First-principles data

At the HSE06 on r2SCAN+rVV10 geometries level, tetragonal (P42/nmc) ZrO2 with Sc on 12.5% of the cation sites and Mo on 6.25% of the cation sites (stress-free, one quasi-random Zr26Sc4Mo2O64 cell) (remark: the same calculation in r2SCAN+rVV10 missed its lab check) shows a total energy difference with respect to the polar Pca2_1 polymorph of -7.3 meV per formula unit.
According to DFT-LDA, monoclinic (P21/c) Hf0.5Zr0.5O2 with La on 6.25% of the cation sites and H on 3.12% of the anion sites (stress-free, one quasi-random Hf15Zr15La2O62H2 cell) (remark: not checked against measurements) has a total energy difference with respect to the polar Pca2_1 polymorph of -14.9 meV per formula unit.
At the r²SCAN level, antipolar orthorhombic Pbca HfO₂ with a terbium cation fraction of 12.5% and a compensating oxygen-vacancy concentration of 3.12% of O sites (unstressed, disorder represented by a single Hf₂₈Tb₄O₆₂ quasirandom cell) (remark: not checked against measurements) shows a total energy difference with respect to the polar Pca2_1 polymorph of -2.3 meV per formula unit.
According to r2SCAN+rVV10, Hf₀.₂₅Zr₀.₇₅O₂ in the tetragonal P42/nmc structure with Gd replacing 12.5% of the cations, charge-balanced by vacancies on 3.12% of the O sites (unstressed, disorder represented by a single Zr₂₁Hf₇Gd₄O₆₂ quasirandom cell) (remark: this method missed its lab check; the polar phase is strongly distorted; a more distorted form of the stress-free polar phase is lower) has a total energy difference with respect to the polar Pca2_1 polymorph of -52.9 meV per formula unit.
At the r2SCAN+rVV10 level, P42/nmc tetragonal HfO₂ containing 9.38% yttrium and 9.38% vanadium on the metal sites (unstressed, disorder represented by a single Hf₂₆Y₃V₃O₆₄ quasirandom cell) (remark: this method missed its lab check) shows a total energy difference with respect to the polar Pca2_1 polymorph of -19.6 meV per formula unit.
At the r2SCAN+rVV10 level, tetragonal (P42/nmc) HfO₂ with La on 12.5% of the cation sites and compensating vacancies on 3.12% of the O sites, the dopants filling adjacent cation planes in turn normal to the polar phase's a axis (unstrained Hf₂₈La₄O₆₂ supercell) (remark: this method missed its lab check; the tetragonal cell is distorted, and is tetragonal only on average) shows a total energy difference with respect to the polar Pca2_1 polymorph of -36.8 meV per formula unit.
According to DFT-LDA, Sr-doped m-Hf₀.₂₅Zr₀.₇₅O₂ (P21/c), 3.12 cat% Sr, with 1.56% compensating O vacancies (unstressed, disorder represented by a single Zr₂₄Hf₇SrO₆₃ quasirandom cell) (remark: not checked against measurements) has a total energy difference with respect to the polar Pca2_1 polymorph of -28.2 meV per formula unit.
At the DFT-LDA level, yttrium and phosphorus co-doped Hf₀.₅Zr₀.₅O₂, monoclinic P21/c polymorph, 3.12% and 3.12% of cation sites respectively (unstressed, disorder represented by a single Hf₁₅Zr₁₅YPO₆₄ quasirandom cell) (remark: not checked against measurements) shows a total energy difference with respect to the polar Pca2_1 polymorph of -28.8 meV per formula unit.
At the GGA-PBEsol level, antipolar orthorhombic (Pbca) ZrO2 with Mg on 3.12% of the cation sites, compensating vacancies on 1.56% of the O sites and uncompensated vacancies on 1.56% of the O sites (stress-free, one quasi-random Zr31MgO62 cell) (remark: not checked against measurements) shows a total energy difference with respect to the polar Pca2_1 polymorph of -7.8 meV per formula unit.
At the r2SCAN+rVV10 level, Y/V-codoped HfO₂ in the antipolar Pbca phase, 6.25 cation% Y and 6.25 cation% V (unstressed, disorder represented by a single Hf₂₈Y₂V₂O₆₄ quasirandom cell) (remark: not checked against measurements) shows a total energy difference with respect to the polar Pca2_1 polymorph of -7.3 meV per formula unit.
At the r²SCAN level, Ca/W co-doped orthorhombic Pbcn HfO₂ with 3.12% Ca and 3.12% W on the cation sites (unstressed, disorder represented by a single Hf₃₀CaWO₆₄ quasirandom cell) (remark: not checked against measurements) shows a total energy difference with respect to the polar Pca2_1 polymorph of 10.0 meV per formula unit.
At the DFT-LDA level, scandium and vanadium co-doped HfO₂, monoclinic P21/c polymorph, 6.25% and 6.25% of cation sites respectively (unstressed, disorder represented by a single Hf₂₈Sc₂V₂O₆₄ quasirandom cell) (remark: not checked against measurements) shows a total energy difference with respect to the polar Pca2_1 polymorph of -48.8 meV per formula unit.
According to r2SCAN+rVV10, tetragonal (P42/nmc) ZrO2 with Y on 6.25% of the cation sites and H on 3.12% of the anion sites (stress-free, one quasi-random Zr30Y2O62H2 cell) (remark: this method missed its lab check) has a total energy difference with respect to the polar Pca2_1 polymorph of 18.3 meV per formula unit.
According to r2SCAN+rVV10, silicon and titanium co-doped ZrO₂, monoclinic P21/c polymorph, 3.12% and 3.12% of cation sites respectively (unstressed, disorder represented by a single Zr₃₀SiTiO₆₄ quasirandom cell) (remark: not checked against measurements; the polar phase is strongly distorted) has a total energy difference with respect to the polar Pca2_1 polymorph of -30.0 meV per formula unit.
At the DFT-LDA level, Mg-doped m-Hf₀.₇₅Zr₀.₂₅O₂ (P21/c), 3.12 cat% Mg, with 1.56% compensating O vacancies (unstressed, disorder represented by a single Hf₂₃Zr₈MgO₆₃ quasirandom cell) (remark: not checked against measurements) shows a total energy difference with respect to the polar Pca2_1 polymorph of -44.8 meV per formula unit.
According to r²SCAN, germanium and titanium co-doped ZrO₂, monoclinic P21/c polymorph, 3.12% and 3.12% of cation sites respectively (unstressed, disorder represented by a single Zr₃₀GeTiO₆₄ quasirandom cell) (remark: not checked against measurements) has a total energy difference with respect to the polar Pca2_1 polymorph of -47.3 meV per formula unit.
According to r²SCAN, monoclinic (P21/c) ZrO2 with V on 12.5% of the cation sites and N on 6.25% of the anion sites (stress-free, one quasi-random Zr28V4O60N4 cell) (remark: not checked against measurements; the polar phase is strongly distorted; a more distorted form of the stress-free polar phase is lower) has a total energy difference with respect to the polar Pca2_1 polymorph of -32.1 meV per formula unit.
According to GGA-PBEsol, yttrium and vanadium co-doped ZrO₂, monoclinic P21/c polymorph, 3.12% and 3.12% of cation sites respectively (unstressed, disorder represented by a single Zr₃₀YVO₆₄ quasirandom cell) (remark: not checked against measurements) has a total energy difference with respect to the polar Pca2_1 polymorph of -44.8 meV per formula unit.
At the HSE06 on r2SCAN+rVV10 geometries level, niobium and nitrogen co-doped monoclinic ZrO₂ (P21/c) with cation-site and anion-site dopant fractions of 6.25% and 3.12% respectively (unstressed, disorder represented by a single Zr₃₀Nb₂O₆₂N₂ quasirandom cell) (remark: not checked against measurements) shows a total energy difference with respect to the polar Pca2_1 polymorph of -68.5 meV per formula unit.
According to r2SCAN+rVV10, tetragonal (P42/nmc) ZrO2 with Pr on 6.25% of the cation sites and compensating vacancies on 1.56% of the O sites (stress-free, one quasi-random Zr30Pr2O63 cell) (remark: this method missed its lab check) has a total energy difference with respect to the polar Pca2_1 polymorph of 0.0 meV per formula unit.
According to HSE06 on r2SCAN+rVV10 geometries, Hf₀.₇₅Zr₀.₂₅O₂ in the tetragonal P42/nmc structure with Ba replacing 6.25% of the cations, charge-balanced by vacancies on 3.12% of the O sites (unstressed, disorder represented by a single Hf₂₃Zr₇Ba₂O₆₂ quasirandom cell) (remark: the same calculation in r2SCAN+rVV10 missed its lab check; the tetragonal cell is distorted, and is tetragonal only on average) has a total energy difference with respect to the polar Pca2_1 polymorph of -5.5 meV per formula unit.
At the r²SCAN level, Y/W-codoped Hf₀.₅Zr₀.₅O₂ in the antipolar Pbca phase, 6.25 cation% Y and 3.12 cation% W (unstressed, disorder represented by a single Zr₁₅Hf₁₄Y₂WO₆₄ quasirandom cell) (remark: not checked against measurements) shows a total energy difference with respect to the polar Pca2_1 polymorph of -12.2 meV per formula unit.
According to DFT-LDA, antipolar orthorhombic Pbca Hf₀.₇₅Zr₀.₂₅O₂ with an yttrium cation fraction of 12.5% and a compensating oxygen-vacancy concentration of 3.12% of O sites (unstressed, disorder represented by a single Hf₂₁Zr₇Y₄O₆₂ quasirandom cell) (remark: not checked against measurements) has a total energy difference with respect to the polar Pca2_1 polymorph of -1.2 meV per formula unit.
According to GGA-PBEsol, P42/nmc tetragonal HfO₂ containing 6.25% yttrium and 3.12% tungsten on the metal sites (unstressed, disorder represented by a single Hf₂₉Y₂WO₆₄ quasirandom cell) (remark: the same calculation in r2SCAN+rVV10 missed its lab check; the tetragonal cell has distorted in this method) has a total energy difference with respect to the polar Pca2_1 polymorph of 36.5 meV per formula unit.
At the GGA-PBEsol level, monoclinic (P21/c) HfO2 with S on 1.56% of the anion sites (stress-free, Hf32O63S cell) (remark: not checked against measurements) shows a total energy difference with respect to the polar Pca2_1 polymorph of -60.8 meV per formula unit.
According to HSE06 on r2SCAN+rVV10 geometries, tetragonal (P42/nmc) ZrO₂ with Al on 12.5% of the cation sites and compensating vacancies on 3.12% of the O sites, the dopants filling adjacent cation planes in turn normal to the polar phase's a axis (unstrained Zr₂₈Al₄O₆₂ supercell) (remark: the same calculation in r2SCAN+rVV10 missed its lab check; the polar phase is strongly distorted) has a total energy difference with respect to the polar Pca2_1 polymorph of -7.7 meV per formula unit.
According to r²SCAN, antipolar orthorhombic (Pbca) HfO2 with Y on 12.5% of the cation sites and compensating vacancies on 3.12% of the O sites, with the dopants clustered on neighbouring sites (stress-free, Hf28Y4O62 cell) (remark: not checked against measurements) has a total energy difference with respect to the polar Pca2_1 polymorph of -17.0 meV per formula unit.
At the HSE06 on r2SCAN+rVV10 geometries level, P42/nmc tetragonal HfO₂ containing 6.25% magnesium and 6.25% molybdenum on the metal sites (unstressed, disorder represented by a single Hf₂₈Mg₂Mo₂O₆₄ quasirandom cell) (remark: the same calculation in r2SCAN+rVV10 missed its lab check; the tetragonal cell is distorted, and is tetragonal only on average) shows a total energy difference with respect to the polar Pca2_1 polymorph of 15.3 meV per formula unit.
According to HSE06 on r2SCAN+rVV10 geometries, Pr-doped m-ZrO₂ (P21/c), 12.5 cat% Pr, with 3.12% compensating O vacancies (unstressed, disorder represented by a single Zr₂₈Pr₄O₆₂ quasirandom cell) (remark: not checked against measurements; the polar phase is strongly distorted) has a total energy difference with respect to the polar Pca2_1 polymorph of -22.4 meV per formula unit.
At the r²SCAN level, m-ZrO₂ in P21/c co-substituted on the anion sublattice by N (1.56%) and H (1.56%) (unstrained Zr₃₂O₆₂NH supercell) (remark: not checked against measurements) shows a total energy difference with respect to the polar Pca2_1 polymorph of -57.5 meV per formula unit.
At the DFT-LDA level, barium and tantalum co-doped Hf₀.₅Zr₀.₅O₂, monoclinic P21/c polymorph, 3.12% and 6.25% of cation sites respectively (unstressed, disorder represented by a single Zr₁₅Hf₁₄Ta₂BaO₆₄ quasirandom cell) (remark: not checked against measurements) shows a total energy difference with respect to the polar Pca2_1 polymorph of -37.1 meV per formula unit.
According to r2SCAN+rVV10, monoclinic (P21/c) ZrO₂ with Se on 6.25% of the anion sites (unstrained Zr₃₂O₆₀Se₄ supercell) (remark: not checked against measurements) has a total energy difference with respect to the polar Pca2_1 polymorph of -49.3 meV per formula unit.